First-principles data

VGeO4 (#82), [001] axis strained by -3%, remaining dimensions unchanged
functional: HISS
calculated E_gap: 4.0 eV